Computed values

According to DFT-LDA, palladium on the cobalt site (Pd_Co) (site 1 of 2) in monoclinic Co4RuSi10 [C2/m] (1 in every 8 substituted) (remark: doubtful: it includes the strain energy of another functional's geometry) has a substitution energy E_sub of 0.70 eV.

According to DFT (PBE), the hexagonal ordered Hf0.5Zr0.5N(11-20) surface [P-6m2] (9.5 Å slab) has a surface formation energy of 2.44 J/m².

At the DFT (PBEsol) level, a neutral copper interstitial (Cu_i) in alpha-elemental tin (supercell size: 32 atoms, reference: pure elements) (remark: doubtful) shows a formation energy of 1.27 eV.

At the DFT (PBEsol) level, monoclinic ordered GaAs0.875Sb0.125 [Cm] shows a unit-cell edge length a of 7.033 Å, a b-axis lattice constant of 4.062 Å and a length of lattice vector c of 26.69 Å.

At the DFT (PBE) level, the trigonal In3NPAs(11-20) surface [P3m1] (8.1 Å slab) shows an electron affinity (EA) of 4.49 eV.

At the DFT (PBEsol) level, the trigonal InSc2N3(10-10) surface [P-3m1] (8.4 Å slab) shows an electron affinity (EA) of 3.47 eV.

According to DFT-LDA, a (11-20)-oriented film of BAlN2 (thickness ≈ 9 Å, indices referred to the ordered cell) has an electron affinity (EA) of 2.70 eV.

According to r²SCAN+D3(BJ), monoclinic ordered In0.75Ga0.25Te0.5Se0.25S0.25 [Cm] has a heat of formation of -0.54 eV/atom.

According to DFT-LDA, a neutral Nb-on-Ta antisite in TaNb2N3 [P-6m2] (24-atom cell) has an electronic DOS in a window of about ±0.4 eV centered on the Fermi energy of 0.118 states/eV per atom.

According to DFT (PBEsol), cubic Ni3Cu [Pm-3m] (remark: doubtful) has an electronic DOS in a window of about ±0.2 eV centered on the Fermi energy of 1.181 states/eV per atom, an average electron speed at the Fermi level of 2.671 10⁵ m/s and a spin polarization P close to the Fermi level of -57.26 %.

According to DFT (PBE), the NaTl-type ZnLi(111) surface (3.5 Å slab) has a WF of 2.77 eV.

According to DFT (PBEsol), Ni3C [R-3c] has an electronic DOS in a window of about ±0.4 eV centered on the Fermi energy of 0.592 states/eV per atom.

At the DFT (PBEsol) level, LiSbSeS [Cc] shows a mean nearest-neighbour (NN) distance of sulfur for a coordination number of 6 of 2.749 Å and a mean nearest-neighbour (NN) distance of selenium for a coordination number of 6 of 2.807 Å.

According to DFT-LDA, orthorhombic ordered Mg0.875Zn0.125O [Cmmm] has a calculated largest Eg near the Fermi energy of 3.741 eV and a calculated energy gap between occupied and unoccupied states of 3.741 eV.

At the DFT (PBE) level, monoclinic ordered InAl0.5Ga0.5O3 [Pm] shows an average volume per atom of 11.6 Å³/atom.

At the DFT (PBE) level, the (11-20) surface of MgGeN2 [P3m1] (9.6 Å film) shows an ionization potential of 4.82 eV.

At the r2SCAN meta-GGA level, the tetragonal PbSnS2(110) surface [P4/mmm] (5.8 Å slab) shows an ionization potential of 4.38 eV.

According to DFT (PBEsol), the (100) surface of In2AlN3 [Cmc21] (15.3 Å film) has a calculated electronic band gap of 0.86 eV.

At the r2SCAN meta-GGA level, melilite-type ZnBa2Ge2O7 shows a unit-cell edge length a of 8.372 Å and a length of lattice vector c of 5.573 Å.

At the DFT (PBEsol) level, the orthorhombic AlGaInSb3(010) surface [Imm2] (4.4 Å slab) shows a surface formation energy of 0.45 J/m².

According to vdW-DF2, a (110) slab of tetragonal V2N (divanadium nitride) [I4_1/amd] (4.2 Å slab) has a WF of 3.52 eV.

According to PBE+D4, rhombohedral ordered Cd0.6Hg0.4Te [R3m] has a calculated energy gap between occupied and unoccupied states of 0.000 eV.

According to DFT (PBE), Sb substituting for Ge (site 1 of 2) in SnSi4C3Ge2 [R3m] (1 in 8) has an electronic DOS in a window of about ±0.4 eV centered on the Fermi energy of 0.158 states/eV per atom.

According to r2SCAN meta-GGA, the 3C-carborundum(110) surface (9.3 Å slab, dangling bonds saturated with H) (remark: doubtful: it includes the strain energy of another functional's geometry) has a surface energy referenced to the bulk and molecular H2 of -0.030 J/m².